Calculated properties

At the DFT (PBEsol) level, the band of the O-H stretch of OH bonded to Ga (2 modes per cell) at the reacting site before the step Ga-O-H* + HfCl4 → Ga-O-HfCl3* + HCl (earlier: GaMe3 binds at O-H and loses Me as CH4, then H2O replaces the grafted group's Me with OH, releasing CH4 (twice)) on hydroxylated (101) face of α-cristobalite SiO2 with 4.9 OH nm⁻² present as single silanols (1.6 nm² cell) (remark: not checked against measurements; another conformer than in r2SCAN+rVV10) shows an integrated IR absorption intensity per cell, polarised along the surface normal of 35 km/mol.